Calculations on RhAsS (No. 198) with r²SCAN yield a formation energy per atom of -0.74 eV per atom. Calculations on RbCs$_5$F$_6$ (No. 12) with r²SCAN yield a formation energy per atom of -2.85 eV per atom.